Q: What does DFT (r2SCAN) give for LiMgSc8Au2Zn4 [No. 10]?
A: The mean distance from the Au site to its 8 nearest neighbours is 2.892 Å.

Q: What does DFT (r2SCAN) give for AuCu2Sn4 [No. 12]?
A: The mean distance from the Au site to its 8 nearest neighbours is 2.836 Å.